First-principles data

r2SCAN molecular dynamics run on initially clean a-HfO2 carrying 0.8 HBr per square nanometre, recoil ejection of Br from the surface, momentum imparted along the outward normal to the topmost atom, Br, held to the surface by 1 Br-Hf bond, 1.19 nm² surface cell at 0 K (remark: not checked against measurements; the fragment may still share charge with the slab where its flight was stopped; a learned potential made the glass) finished: outward kinetic energy left to the Br once it has escaped (estimated after a recoil of 5.534 eV) = 0.02 eV